aqueous [Ge(H3SiO4)2(OH)4]²⁻, octahedral, singlet, ligand bound by 2 O, protonated at O ×6; ligand, in any protonation state: silicate / B3LYP-D4/C-PCM with no outer waters / shortest bond length d(Ge–O) between the Ge centre and the ligand: 1.922 Å / longest bond length from Ge to the ligand's O: 1.963 Å / shortest Ge–O(hydroxide) distance: 1.890 Å / maximum Ge–O bond length to a hydroxide ligand: 1.927 Å